DFT results

substitutional zinc on an nickel site in a-Ni₅₀Ta₅₀, mean value over the sites sampled by RPBE on r2SCAN geometries (remark: not checked against measurements; a learned potential made the glass; only 2 sites gave a value; sites were chosen for an easy hop of the host's atom) => binding energy to a neighboring Ni vacancy (positive = attractive) -0.07 eV, E_m (hop into adjacent Ni vacancy) 1.27 eV